DFT results

non-polar orthorhombic HfO$_{2}$ (space group Pbcn) co-doped with 3.12 cat.% Ba and 3.12 cat.% Mo (stress-free, Hf$_{30}$BaMoO$_{64}$ SQS supercell, one configuration) was studied in r2SCAN+rVV10 (remark: not checked against measurements), where its minimum pseudocubic lattice parameter equals 4.927 Å, its intermediate pseudo-cubic cell parameter equals 5.207 Å and its max(a$_{pc}$, b$_{pc}$, c$_{pc}$) equals 5.705 Å.
Within DFT-PBEsol, V,N-codoped t-ZrO$_{2}$ (P42/nmc) with 6.25% V on the cation sublattice and 3.12% N on the anion sublattice (stress-free, Zr$_{30}$V$_{2}$O$_{62}$N$_{2}$ SQS supercell, one configuration) (remark: not checked against measurements) is found to have a minimum pseudocubic lattice parameter of 5.063 Å, an intermediate pseudo-cubic cell parameter of 5.066 Å and a max(a$_{pc}$, b$_{pc}$, c$_{pc}$) of 5.192 Å.
monoclinic (P21/c) ZrO2 with Y on 3.12% of the cation sites and H on 1.56% of the anion sites (stress-free, one quasi-random Zr31YO63H cell) was studied in DFT (r2SCAN) (remark: not checked against measurements), where its minimum pseudocubic lattice parameter equals 5.165 Å, its intermediate pseudo-cubic cell parameter equals 5.223 Å and its max(a$_{pc}$, b$_{pc}$, c$_{pc}$) equals 5.343 Å.
Within DFT-PBEsol, tetragonal (P42/nmc) Hf0.75Zr0.25O2 with Si on 3.12% of the cation sites (stress-free, one quasi-random Hf23Zr8SiO64 cell) (remark: not checked against measurements; the tetragonal cell is distorted, and is tetragonal only on average) is found to have a minimum pseudocubic lattice parameter of 5.049 Å, an intermediate pseudo-cubic cell parameter of 5.067 Å and a max(a$_{pc}$, b$_{pc}$, c$_{pc}$) of 5.192 Å.
Ga-substituted polar orthorhombic ZrO$_{2}$ with Ga on 12.5% of cation sites and 3.12% of the O sites vacant to compensate it (film constrained in plane to the (111) net of the polar phase, biaxially strained by +2%, own lowest-energy orientation, alloy modeled by one Zr$_{28}$Ga$_{4}$O$_{62}$ SQS) was studied in DFT-PBEsol (remark: not checked against measurements; the best-oriented polar phase is strongly distorted), where its minimum pseudocubic lattice parameter equals 5.056 Å, its intermediate pseudo-cubic cell parameter equals 5.119 Å and its max(a$_{pc}$, b$_{pc}$, c$_{pc}$) equals 5.279 Å.
Hf$_{0.5}$Zr$_{0.5}$O$_{2}$ in the antipolar Pbca structure, dual-substituted on the cation sublattice with 6.25% La and 6.25% Ta (film constrained in plane to the (001) net of the polar phase, biaxially strained by +2%, own lowest-energy orientation, alloy modeled by one Hf$_{14}$Zr$_{14}$La$_{2}$Ta$_{2}$O$_{64}$ SQS) was studied in r2SCAN+rVV10 (remark: not checked against measurements), where its minimum pseudocubic lattice parameter equals 4.966 Å, its intermediate pseudo-cubic cell parameter equals 5.180 Å and its max(a$_{pc}$, b$_{pc}$, c$_{pc}$) equals 5.378 Å.
Within hybrid DFT (HSE06), monoclinic (P21/c) ZrO2 with Ge on 3.12% of the cation sites and Sn on 3.12% of the cation sites (stress-free, one quasi-random Zr30GeSnO64 cell) (remark: not checked against measurements) is found to have a minimum pseudocubic lattice parameter of 5.140 Å, an intermediate pseudo-cubic cell parameter of 5.161 Å and a max(a$_{pc}$, b$_{pc}$, c$_{pc}$) of 5.349 Å.
Within DFT-PBEsol, (Y, Cl)-codoped ZrO$_{2}$ in the antipolar Pbca structure (3.12% cation and 1.56% anion substitution, respectively) (stress-free, Zr$_{31}$YO$_{63}$Cl SQS supercell, one configuration) (remark: not checked against measurements) is found to have a minimum pseudocubic lattice parameter of 5.049 Å, an intermediate pseudo-cubic cell parameter of 5.093 Å and a max(a$_{pc}$, b$_{pc}$, c$_{pc}$) of 5.269 Å.
t-phase ZrO$_{2}$ (space group P42/nmc) with 3.12 cation% Si and 3.12 cation% Sn (stress-free, Zr$_{30}$SiSnO$_{64}$ SQS supercell, one configuration) was studied in DFT (r2SCAN) (remark: not checked against measurements), where its minimum pseudocubic lattice parameter equals 5.084 Å, its intermediate pseudo-cubic cell parameter equals 5.086 Å and its max(a$_{pc}$, b$_{pc}$, c$_{pc}$) equals 5.240 Å.
Within DFT (r2SCAN), non-polar orthorhombic Hf$_{0.5}$Zr$_{0.5}$O$_{2}$ (space group Pbcn) co-doped with 12.5 cat.% Al and 6.25 cat.% W (stress-free, Hf$_{13}$Zr$_{13}$Al$_{4}$W$_{2}$O$_{64}$ SQS supercell, one configuration) (remark: not checked against measurements) is found to have a minimum pseudocubic lattice parameter of 4.876 Å, an intermediate pseudo-cubic cell parameter of 5.149 Å and a max(a$_{pc}$, b$_{pc}$, c$_{pc}$) of 5.663 Å.
Within hybrid DFT (HSE06), tetragonal (P42/nmc) HfO2 with Na on 6.25% of the cation sites and compensating vacancies on 4.69% of the O sites (stress-free, one quasi-random Hf30Na2O61 cell) (remark: not checked against measurements; the tetragonal cell is distorted, and is tetragonal only on average) is found to have a minimum pseudocubic lattice parameter of 5.091 Å, an intermediate pseudo-cubic cell parameter of 5.099 Å and a max(a$_{pc}$, b$_{pc}$, c$_{pc}$) of 5.131 Å.
Within hybrid DFT (HSE06), monoclinic (P21/c) ZrO2 with Ba on 3.12% of the cation sites and Mo on 3.12% of the cation sites (stress-free, one quasi-random Zr30BaMoO64 cell) (remark: not checked against measurements) is found to have a minimum pseudocubic lattice parameter of 5.174 Å, an intermediate pseudo-cubic cell parameter of 5.204 Å and a max(a$_{pc}$, b$_{pc}$, c$_{pc}$) of 5.364 Å.
Sc-substituted Pbca HfO$_{2}$ (antipolar orthorhombic), Sc/(all cations) = 6.25%, compensating O vacancy site fraction = 1.56% (film constrained in plane to the (111) net of the polar phase, biaxially strained by +2%, own lowest-energy orientation, alloy modeled by one Hf$_{30}$Sc$_{2}$O$_{63}$ SQS) was studied in DFT-PBEsol (remark: not checked against measurements), where its minimum pseudocubic lattice parameter equals 5.048 Å, its intermediate pseudo-cubic cell parameter equals 5.086 Å and its max(a$_{pc}$, b$_{pc}$, c$_{pc}$) equals 5.267 Å.
Gd-substituted polar orthorhombic HfO$_{2}$ with Gd on 6.25% of cation sites and 1.56% of the O sites vacant to compensate it (film constrained in plane to the (111) net of the polar phase, biaxially strained by 0%, own lowest-energy orientation, alloy modeled by one Hf$_{30}$Gd$_{2}$O$_{63}$ SQS) was studied in r2SCAN+rVV10 (remark: not checked against measurements), where its minimum pseudocubic lattice parameter equals 5.038 Å, its intermediate pseudo-cubic cell parameter equals 5.082 Å and its max(a$_{pc}$, b$_{pc}$, c$_{pc}$) equals 5.246 Å.
Within r2SCAN+rVV10, Ba-substituted Pbca HfO$_{2}$ (antipolar orthorhombic), Ba/(all cations) = 6.25%, compensating O vacancy site fraction = 3.12% (film constrained in plane to the (111) net of the polar phase, biaxially strained by 0%, own lowest-energy orientation, alloy modeled by one Hf$_{30}$Ba$_{2}$O$_{62}$ SQS) (remark: not checked against measurements) is found to have a minimum pseudocubic lattice parameter of 4.991 Å, an intermediate pseudo-cubic cell parameter of 5.115 Å and a max(a$_{pc}$, b$_{pc}$, c$_{pc}$) of 5.276 Å.
Within DFT (r2SCAN), non-polar orthorhombic (Pbcn) Hf0.5Zr0.5O2 with Se on 1.56% of the anion sites (stress-free, one quasi-random Hf16Zr16O63Se cell) (remark: not checked against measurements) is found to have a minimum pseudocubic lattice parameter of 4.978 Å, an intermediate pseudo-cubic cell parameter of 5.239 Å and a max(a$_{pc}$, b$_{pc}$, c$_{pc}$) of 5.734 Å.